Computed values

Au4CaSb2 (space group R-3m)
functional: r2SCAN meta-GGA
density: 11.20 g cm⁻³
average nearest-neighbor distance ⟨d_NN⟩: 2.796 Å
a-axis lattice constant: 4.694 Å
lattice parameter c: 24.98 Å
mean radius of the first coordination shell around the gold site: 3.192 Å

Ti2Pt2SnSi (space group P-4m2)
functional: r2SCAN meta-GGA
density: 9.569 g cm⁻³
average nearest-neighbor distance ⟨d_NN⟩: 2.593 Å
a-axis lattice constant: 4.256 Å
lattice parameter c: 6.060 Å
mean distance d_avg of the 4 nearest atoms from the Sn site: 2.678 Å

GaIn4La6Zn (space group I4/mmm)
functional: r2SCAN meta-GGA
density: 6.693 g cm⁻³
average nearest-neighbor distance ⟨d_NN⟩: 3.345 Å
a-axis lattice constant: 5.460 Å
lattice parameter c: 23.77 Å
average distance d_avg from Zn to the 8 nearest atoms: 3.268 Å
average distance d_avg from Ga to the 8 nearest atoms: 3.268 Å

Ca2H2Se (space group I4/mmm)
functional: HSE06 hybrid DFT
density: 3.169 g cm⁻³
average nearest-neighbor distance ⟨d_NN⟩: 2.456 Å
a-axis lattice constant: 3.749 Å
lattice parameter c: 12.02 Å
mean distance d_avg of the 4 nearest atoms from the Ca site: 2.282 Å

Na2LiAsSe4 (space group I-4)
functional: r2SCAN meta-GGA
density: 3.575 g cm⁻³
average nearest-neighbor distance ⟨d_NN⟩: 2.545 Å
a-axis lattice constant: 7.200 Å
lattice parameter c: 7.952 Å
mean distance d_avg of the 4 nearest atoms from the As site: 2.329 Å

Cd5O6Sr (space group C2/m)
functional: HSE06 hybrid DFT
density: 7.580 g cm⁻³
average nearest-neighbor distance ⟨d_NN⟩: 2.312 Å
a-axis lattice constant: 5.843 Å
unit-cell parameter b: 10.15 Å
lattice parameter c: 5.836 Å
interaxial angle β in the conventional cell: 109.2 degrees

Pb7Se8Sn (space group Fm-3m)
functional: r2SCAN meta-GGA
density: 7.819 g cm⁻³
average nearest-neighbor distance ⟨d_NN⟩: 3.068 Å
a-axis lattice constant: 12.32 Å
mean distance d_avg of the 6 nearest atoms from the Se site: 3.080 Å

ordered Cd0.625Hg0.375Se0.5Te0.5 (space group R3m)
functional: DFT (PBEsol)
density: 6.605 g cm⁻³
average nearest-neighbor distance ⟨d_NN⟩: 2.699 Å
a-axis lattice constant: 4.458 Å
lattice parameter c: 87.21 Å
mean distance d_avg of the 4 nearest atoms from the Hg site: 2.733 Å

CuIrLi4 (space group I422)
functional: r2SCAN meta-GGA
density: 5.052 g cm⁻³
average nearest-neighbor distance ⟨d_NN⟩: 2.542 Å
a-axis lattice constant: 6.165 Å
lattice parameter c: 4.903 Å
mean distance d_avg of the 15 nearest atoms from the Li site: 2.991 Å

ordered Hf0.5Zr0.5Zn (space group P4mm)
functional: r2SCAN meta-GGA
density: 9.071 g cm⁻³
average nearest-neighbor distance ⟨d_NN⟩: 2.781 Å
a-axis lattice constant: 3.099 Å
lattice parameter c: 7.634 Å
mean distance d_avg of the 14 nearest atoms from the Zn site: 3.020 Å

Ag3Si (space group C2/m)
functional: DFT (PBEsol)
density: 9.018 g cm⁻³
average nearest-neighbor distance ⟨d_NN⟩: 2.685 Å
a-axis lattice constant: 7.291 Å
unit-cell parameter b: 8.383 Å
lattice parameter c: 5.576 Å
interaxial angle β in the conventional cell: 130.5 degrees

C2MgMnO6 (space group R-3)
functional: HSE06 hybrid DFT
density: 3.361 g cm⁻³
average nearest-neighbor distance ⟨d_NN⟩: 1.455 Å
a-axis lattice constant: 4.705 Å
lattice parameter c: 15.41 Å
mean distance d_avg of the 6 nearest atoms from the Mn site: 2.212 Å

CuSiZn4 (space group P4/mmm)
functional: r2SCAN meta-GGA
density: 6.187 g cm⁻³
average nearest-neighbor distance ⟨d_NN⟩: 2.466 Å
a-axis lattice constant: 4.056 Å
lattice parameter c: 5.761 Å
mean distance d_avg of the 10 nearest atoms from the Zn site: 2.719 Å

BaSn2Te4Tl2 (space group C2/m)
functional: HSE06 hybrid DFT
density: 6.426 g cm⁻³
average nearest-neighbor distance ⟨d_NN⟩: 3.079 Å
a-axis lattice constant: 18.64 Å
unit-cell parameter b: 4.479 Å
lattice parameter c: 8.996 Å
interaxial angle β in the conventional cell: 117.1 degrees

CdMg3Te4 (space group R3m)
functional: r2SCAN meta-GGA
density: 4.228 g cm⁻³
average nearest-neighbor distance ⟨d_NN⟩: 2.804 Å
a-axis lattice constant: 4.591 Å
lattice parameter c: 44.91 Å
mean distance d_avg of the 4 nearest atoms from the Mg site: 2.803 Å

Co3Ta2V (space group R-3m)
functional: r2SCAN meta-GGA
density: 12.63 g cm⁻³
average nearest-neighbor distance ⟨d_NN⟩: 2.479 Å
a-axis lattice constant: 4.872 Å
lattice parameter c: 11.31 Å
average distance d_avg from Co to the 12 nearest atoms: 2.601 Å